First-principles data

We ran rev-vdW-DF2 on Rh(211) with adsorbed cyclo-C(O)CCHCHCCHCHCH2 and found that its net Bader charge of the adsorbate is -0.85 e, its adsorption-induced work function change at a coverage of one adsorbate per 1.07 nm² is -0.64 eV and its wavenumber of the stiffest harmonic adsorbate mode is 3037 cm⁻¹.
We ran r2SCAN+rVV10 on CH3Cl-adsorbed α-cristobalite SiO2 (101) surface, 4.9 single silanol groups/nm² (coverage 0.61 per nm², intact) and found that its net Bader charge of the adsorbate is 0.03 e and its vacuum energy level shift on adsorption is -0.08 eV.
When Co(CO)4 on Si-terminated CoSi2(111) with 16.1 preadsorbed Si atoms per nm² (1.12 nm² cell) is calculated with rev-vdW-DF2, the net Bader charge of the adsorbate is -0.18 e, the change in work function due to adsorption is -0.30 eV and the wavenumber of the stiffest harmonic adsorbate mode is 2074 cm⁻¹.
When CH3 adsorbed on Al-terminated θ-CuAl2(001) precovered with 8.2 N per nm² (1.46 nm² cell) is calculated with rev-vdW-DF2 (remark: the surface itself rearranges; the search may have missed a lower arrangement of the layer; may include a further rebuilding of the surface), the net Bader charge of the adsorbate is -0.82 e, the change in work function due to adsorption is -0.13 eV and the wavenumber of the stiffest harmonic adsorbate mode is 3002 cm⁻¹.
When AlMe3 adsorbed on hydroxylated β-Ga2O3(010), with 5.8 terminal OH and 5.8 bridging OH per nm² (coverage 0.73 per nm², intact) is calculated with r2SCAN+rVV10 (remark: at best metastable, as a reacted form is lower in r2SCAN+rVV10), the net Bader charge of the adsorbate is 0.04 e and the vacuum energy level shift on adsorption is 0.52 eV.
We ran rev-vdW-DF2 on Ti(cyclo[CCHCHCHCHCH])(C6H6) adsorbed on Si-terminated C54-TiSi2(111) and found that its net Bader charge of the adsorbate is 0.08 e, its adsorption-induced work function change at a coverage of one adsorbate per 1.82 nm² is -0.89 eV and its wavenumber of the stiffest harmonic adsorbate mode is 3120 cm⁻¹.
When CH2C(CH)O/Ru(10-15) is calculated with rev-vdW-DF2, the net Bader charge of the adsorbate is -0.96 e, the adsorption-induced work function change at a coverage of one adsorbate per 1.35 nm² is -0.01 eV and the wavenumber of the stiffest harmonic adsorbate mode is 3085 cm⁻¹.
We ran rev-vdW-DF2 on CHCHCCHC adsorbed on Ni(111) and found that its net Bader charge of the adsorbate is -1.03 e, its adsorption-induced work function change at a coverage of one adsorbate per 0.85 nm² is -0.65 eV and its wavenumber of the stiffest harmonic adsorbate mode is 2988 cm⁻¹.
We ran r2SCAN+rVV10 on BEt3 adsorbed on hydroxylated α-Al2O3(0001), with 15.3 bridging OH per nm² (coverage 0.73 per nm², intact) and found that its net Bader charge of the adsorbate is 0.00 e and its vacuum energy level shift on adsorption is 0.01 eV.
When SiH2(NEt2)2 adsorbed on Si(100)-(2×1), with one OH and one H on each dimer, and every OH on the same side of the row (coverage 0.42 per nm², intact) is calculated with r2SCAN+rVV10, the net Bader charge of the adsorbate is 0.05 e and the vacuum energy level shift on adsorption is -0.09 eV.
We ran r2SCAN+rVV10 on Sn(NMe2)4 adsorbed on hydroxylated monoclinic ZrO2(-111), with 4.5 bridging OH per nm² (coverage 0.75 per nm², intact) (remark: a bond of the surface opens) and found that its net Bader charge of the adsorbate is 0.04 e and its vacuum energy level shift on adsorption is -0.04 eV.
We ran rev-vdW-DF2 on SiClN(CH3)2 adsorbed on Mo/Si-terminated tetragonal MoSi2(110) and found that its net Bader charge of the adsorbate is -0.32 e, its adsorption-induced work function change at a coverage of one adsorbate per 1.25 nm² is -0.17 eV and its wavenumber of the stiffest harmonic adsorbate mode is 2992 cm⁻¹.
We ran rev-vdW-DF2 on Al(C2H5)3F adsorbed on Al-terminated Al3Ta(110) and found that its net Bader charge of the adsorbate is -0.98 e, its adsorption-induced work function change at a coverage of one adsorbate per 1.4 nm² is 0.38 eV and its wavenumber of the stiffest harmonic adsorbate mode is 3001 cm⁻¹.
We ran rev-vdW-DF2 on adsorbed MoO2(NH2)Br2 on β-phase Mo2N(001) with a mixed Mo–N termination and found that its net Bader charge of the adsorbate is -1.60 e, its adsorption-induced work function change at a coverage of one adsorbate per 1.08 nm² is 1.29 eV and its wavenumber of the stiffest harmonic adsorbate mode is 3438 cm⁻¹.
When surface-bound W(c-CCHCHCHCH) on W (110) is calculated with rev-vdW-DF2, the net Bader charge of the adsorbate is -1.09 e, the adsorption-induced work function change at a coverage of one adsorbate per 1.14 nm² is -0.75 eV and the wavenumber of the stiffest harmonic adsorbate mode is 3063 cm⁻¹.
When MeOH adsorbed on AlN(0001), with NH2 on three in four of the top Al atoms and NH3 on the rest (coverage 1.00 per nm², intact) is calculated with r2SCAN+rVV10 (remark: the slab has an unscreened polarization field), the net Bader charge of the adsorbate is -0.05 e and the vacuum energy level shift on adsorption is 0.29 eV.